compound; symmetry; system; functional; calculated E_gap [eV]
monoclinic In₄AlPAs₄; Cm; -2% isotropic strain within the (010) plane; rev-vdW-DF2; 0.20
cubic Rb₂SnBr₆; -; (110) biaxial strain, ε_∥ = +3%, ε_⊥ = 0; PBE0@PBE; 3.10
rhombohedral SbGa₃P₄; R3m; -; DFT-PBEsol; 0.00
rhombohedral Li₂TaNbO₆; R3; -; HSE06@PBE; 5.44